DFT results

MoSrO₄ in P2₁/c, tantalum on the molybdenum site (Ta_Mo), on 1 of 4 sublattice sites
functional: HSE06
substitutional energy: 0.17 eV

AlAgZn₂Ba₄ in Pmm2
functional: GAM
remark: doubtful: it includes the strain energy of another functional's geometry
formation enthalpy: 0.20 eV/atom